HSE run on Ba4Fe2I5S4 (space group I4/m, tetragonal) finished: computed direct gap Eg^dir = 2.47 eV, computed Eg (with SOC) = 2.41 eV